First-principles data

Formula  System  Functional  Remark  Molecular adsorption energy (negative if bound) [eV]
clean copper (111) surface  HfCl4 adsorbed on a full inhibitor layer of 3-hexyne (bound by hexyne → C6H9* + ½ H2; 2.7 per nm²), A = 1.48 nm² per cell  rev-vdW-DF2//r2SCAN+rVV10  not checked against measurements; the inhibitors move aside, over an unknown barrier  -0.65
amorphous Al2O3 with 7.2 OH per nm²  bis(cyclopentadienyl)dihydridomolybdenum adsorbed on a full inhibitor layer of acetic acid (bound by AcOH + OH* → C2H3O2* + H2O; 5.4 per nm²), 1.11 nm² cell  optB88-vdW//r2SCAN+rVV10  not checked against measurements; one patch of a glass that a learned potential made; the reference layer relaxed to a lower form; the slab has a lower form  -0.79
amorphous SiO2 with Si-bound CH3 groups at an areal density of 4.1 nm⁻²  Mo(CO)6 adsorbed, A = 1.45 nm² per cell  HSE06-D3(BJ)//r2SCAN+rVV10  not checked against measurements; one patch of a glass that a learned potential made; the slab may have a lower form  -0.66
O-covered TiN(111) (1 ML O in the sites the next N layer would occupy), 1/3 of the O carrying H  Mo(CO)6 adsorbed, A = 0.93 nm² per cell  r2SCAN+rVV10  not checked against measurements  -0.53
clean molybdenum (110) surface  bis(ethylbenzene)molybdenum adsorbed on a full inhibitor layer of acetic acid (bound by AcOH → C2H3O* + O* + ½ H2; 3.9 per nm²), A = 1.54 nm² per cell  optB88-vdW//r2SCAN+rVV10  not checked against measurements; its electronic state is in doubt  -1.47
clean tungsten (110) surface  bis(cyclopentadienyl)dimethylhafnium adsorbed on a full inhibitor layer of butanal (bound by butanal → C4H7O* + ½ H2; 4.0 per nm²), A = 1.48 nm² per cell  optB88-vdW//r2SCAN+rVV10  not checked against measurements  -0.65
a-Si3N4 with 4.3 NH2/nm² and 4.3 NH/nm²  bis(ethylcyclopentadienyl)ruthenium adsorbed on a full inhibitor layer of butylamine (bound by BuNH2 → C4H11N*; 1.7 per nm²), A = 1.16 nm² per cell  rev-vdW-DF2//r2SCAN+rVV10  not checked against measurements; one patch of a glass that a learned potential made; the reference layer relaxed to a lower form; the slab has a lower form  -0.96
a-HfO2 with an OH site density of 6.7 sites/nm²  Hf(NO3)4 adsorbed, A = 1.19 nm² per cell  optB88-vdW//r2SCAN+rVV10  not checked against measurements; a lower, reacted state exists; one patch of a glass that a learned potential made  -2.38
clean ruthenium (0001) surface  tricarbonyl(2,3-dimethylbutadiene)ruthenium adsorbed on a full inhibitor layer of (dimethylamino)trimethylsilane (bound by SiMe3(NMe2) → SiC5H14N* + ½ H2; 1.9 per nm²), less one molecule per cell,, A = 1.57 nm² per cell  rev-vdW-DF2//r2SCAN+rVV10  not checked against measurements  -3.62
a-WO3 with 4.1 OH/nm² (W native oxide model)  MoCl5 adsorbed on a full inhibitor layer of butylphosphonic acid (bound by BuPO3H2 + OH* → PC4H10O3* + H2O; 1.4 per nm²), less one molecule per cell,, A = 1.46 nm² per cell  rev-vdW-DF2//r2SCAN+rVV10  not checked against measurements; one patch of a glass that a learned potential made  -0.79
amorphous Si2N2O (1.7 NH2/nm², 3.4 OH/nm², 3.4 NH/nm²)  HfCl4 adsorbed, A = 1.18 nm² per cell  rev-vdW-DF2//r2SCAN+rVV10  not checked against measurements; includes a surface proton's move; one patch of a glass that a learned potential made; the slab has a lower form  -1.67